DFT results

* cubic diamond (carbon), Si_{C}–B_{C}, charge 0, spin 1/2, about C3v symmetry, nucleus: C with 4 C at 1.53 to 1.55 Å, 2.31 Å from the atom with the most spin, mean of 3 alike: PBEsol on HSE06 geometries isotropic ¹³C hyperfine coupling a 19.5 MHz, axial ¹³C hyperfine coupling b (A∥ = a + 2b) 5.54 MHz, net spin on the atom (in its Voronoi cell) 0.041 electrons
* 4H-SiC (space group P63mc), Ti on Si's site next to interstitial O, 4H polytype, charge +1, spin 1/2, on the quasi-cubic site of Si, about Cs symmetry, nucleus: C with 4 Si at 1.88 to 1.89 Å, 2.9 Å from the atom with the most spin, mean of 2 alike: PBEsol on HSE06 geometries isotropic ¹³C hyperfine coupling a 11.0 MHz, axial ¹³C hyperfine coupling b (A∥ = a + 2b) 5.12 MHz, net spin on the atom (in its Voronoi cell) 0.047 electrons
* boron nitride (BN) (space group F4̄3m), O_{N}–C_{B}, charge -1, spin 1/2, about Cs symmetry, nucleus: C with 2 N at 1.43 Å and 1 B at 1.58 Å, part of the defect and with the most spin: HSE06 isotropic ¹³C hyperfine coupling a 318 MHz, axial ¹³C hyperfine coupling b (A∥ = a + 2b) 78.0 MHz, net spin on the atom (in its Voronoi cell) 0.668 electrons, net s spin on the atom (in its PAW sphere) 0.056 electrons, net p spin on the atom (in its PAW sphere) 0.418 electrons
* monoclinic hafnium oxide (space group P2₁/c), Si_{Hf}–C_{O}, charge -1, spin 1/2, on the O site with 4 Hf at a mean 2.20 Å, about C1 symmetry, nucleus: C with 1 Si at 1.85 Å and 3 Hf at 2.33 to 2.51 Å, part of the defect and with the most spin: PBEsol on HSE06 geometries (remark: this charge is never the stable one) isotropic ¹³C hyperfine coupling a 46.5 MHz, axial ¹³C hyperfine coupling b (A∥ = a + 2b) 54.5 MHz, net spin on the atom (in its Voronoi cell) 0.659 electrons
* sapphire (alumina), Ca_{Al}–C_{Al}, charge +1, spin 1/2, about C1 symmetry, nucleus: C with 3 O at 1.28 to 1.30 Å, part of the defect, 2.71 Å from the atom with the most spin: r²SCAN on HSE06 geometries (remark: a lower, rearranged state exists; in a test radical the isotropic part was over 25% off the all-electron value) isotropic ¹³C hyperfine coupling a 0.08 MHz, axial ¹³C hyperfine coupling b (A∥ = a + 2b) 0.71 MHz
* zinc-blende indium phosphide, Cd_{In}–C_{P}, charge -1, spin 1/2, about C3v symmetry, nucleus: C with 3 In at 2.23 Å, part of the defect and with the most spin: r²SCAN on HSE06 geometries (remark: in a test radical the isotropic part was over 25% off the all-electron value) isotropic ¹³C hyperfine coupling a 139 MHz, axial ¹³C hyperfine coupling b (A∥ = a + 2b) 53.0 MHz
* α-quartz silica (space group P3₂21), S_{O}–C_{Si}, charge +1, spin 1/2, about C1 symmetry, nucleus: C with 3 O at 1.28 Å, part of the defect, 2.71 Å from the atom with the most spin: HSE06 isotropic ¹³C hyperfine coupling a 0.06 MHz, axial ¹³C hyperfine coupling b (A∥ = a + 2b) 0.61 MHz, net spin on the atom (in its Voronoi cell) -0.002 electrons